Calculated properties

[SevenNet-0 (machine-learned potential)] AlB2-type ScB2 (space group P6/mmm), uniaxially strained by -1.5% along [0001] (remark: without LO-TO splitting): ω_max(Γ) = 572 cm-1
[PBEsol] Cr4Ru (space group I4/m), +2% biaxial strain in the (001) plane, other dimensions held: electronic density of states near the Fermi level (within about 0.2 eV) = 1.191 states/eV per atom, strain energy = 18.79 meV atom⁻¹, ⟨σ∥⟩ (tension positive) = 12.27 GPa
[r2SCAN+D3(BJ)-ATM] silver cadmium aluminum telluride AgCd2AlTe4 (space group I-42m), -1.5% isotropic strain within the (001) plane: cell volume per atom = 32.2 A^3/atom
[HSE06] ScZrN2 (space group R-3m): lowest Γ-point phonon frequency excluding acoustic modes (imaginary reported as negative) = 206.1 cm-1
[r2SCAN] Mg2ScCu3 intermetallic (space group P4/mmm), at the lattice parameters of Mg2ScPd3: mean NN distance = 2.774 angstrom, mean distance d_avg of the 14 nearest atoms from the Cu site = 2.964 angstrom
[PET-OMat-S (machine-learned potential)] Sc9NiPd2 intermetallic (space group Immm): bulk modulus K = 62 GPa
[HSE06] VRu2Zn (space group P4/mmm), -1.5% uniaxial strain along [110] (remark: without LO-TO splitting): ω_max(Γ) = 302 cm-1
[PBEsol] YGa3N4 (space group Pmm2): static k value = 12.3
[PET-OMAD-S (machine-learned potential)] Ga3Al2N4P (space group R3m), +1% isotropic strain within the (10-10) plane: strain energy = 2.313 meV atom⁻¹, ⟨σ∥⟩ (tension positive) = 2.876 GPa
[r2SCAN] yttrium copper tungsten oxide YCuW2O8 (space group P-1): formation energy = -2.46 eV/atom
[PET-MAD-S 1.6 (machine-learned potential)] Sr2GeO4 (space group I4/mmm), +1% isotropic strain within the (001) plane: lattice thermal conductivity at room temperature, averaged over x, y and z = 8.127 W/(m K), lattice thermal conductivity κ⊥ (normal to c) at room temperature = 8.586 W/(m K), lattice thermal conductivity in the c direction at room temperature = 7.208 W/(m K), direction-averaged lattice contribution to the thermal conductivity at room temperature with every element isotopically pure = 8.171 W/(m K)
[r2SCAN] Cd2GeSiAs4 (space group I-4): directional harmonic mean hole mass ⟨1/mh*⟩⁻¹ = 0.106 mₑ, highest phonon frequency at q = 0 for the cell used in the calculation = 375.5 cm-1
[PBEsol] Hf2CrMn3 intermetallic (space group R-3m), uniaxially strained by -0.75% along [1-100] (remark: without LO-TO splitting): ω_max(Γ) = 353 cm-1
[M06-2X] BaGeAs2O8 (space group C2/m): theoretical band gap = 8.58 eV
[LDA] Ag2AlBS4 (space group I-4), -1.5% isotropic strain within the (001) plane: theoretical Eg (direct) = 2.065 eV
[r2SCAN+SOC] monoclinic HfMo2O8 (space group C2/c), uniaxially strained by +3% along [100]: cell volume per atom = 12.9 A^3/atom
[MACE-MPA-0 (machine-learned potential)] HfRhP (space group P-62m) (remark: without LO-TO splitting): ω_max(Γ) = 300 cm-1
[PET-OMat-S (machine-learned potential)] Mg4AuTl intermetallic (space group I422) (remark: without LO-TO splitting): ω_max(Γ) = 246 cm-1
[BEEF-vdW] tantalum niobium arsenide Ta3NbAs4 (space group C2): cell volume per atom = 17.7 A^3/atom
[r2SCAN] Zn2SnTe4 (space group I-4): lowest Γ-point phonon frequency excluding acoustic modes (imaginary reported as negative) = 54.08 cm-1
[r2SCAN] Ga3AlP2Sb2 (space group R3m): formation energy = -0.31 eV/atom
[r2SCAN] K2IBr3 (space group C2/m): formation energy = -1.47 eV/atom
[optB88-vdW] VNb2 intermetallic (space group P-3m1): electronic density of states near the Fermi level (within about 0.2 eV) = 1.676 states/eV per atom
[HSE06] Na2Ga2Se3Te (space group C2): theoretical Eg (direct) = 2.680 eV
[r2SCAN] scandium copper silver selenide Sc2CuAgSe4 (space group Cm), P = 6 GPa (remark: without LO-TO splitting): ω_max(Γ) = 300 cm-1
[PBEsol] InGaAl4N3P3 (space group Cm): lowest Γ-point phonon frequency excluding acoustic modes (imaginary reported as negative) = 87.11 cm-1
[HSE06] MgZnSn2As4 (space group Pc): cell volume per atom = 26.6 A^3/atom
[PET-MAD-S 1.6 (machine-learned potential)] Zn4SSe3 (space group Pmmm) (remark: without LO-TO splitting): ω_max(Γ) = 219 cm-1
[r2SCAN] hafnium zirconium oxide HfZrO4 (space group P21/c): density = 7.308 g cm⁻³, mean NN distance = 2.083 angstrom, a-axis lattice constant = 5.823 angstrom, b lattice parameter = 4.843 angstrom, cell length c = 5.821 angstrom, ∠(a, c) of the conventional cell = 112.5 deg
[GAM] AgAuCdGeTe4 (space group I-4): formation energy = -0.15 eV/atom
[HISS+SOC] sodium lithium tin bromide NaLiSn2Br6 (space group R3) (remark: without LO-TO splitting): ω_max(Γ) = 219 cm-1
[revTPSS] BaPb2Te3 (space group P-3m1): cell volume per atom = 37.4 A^3/atom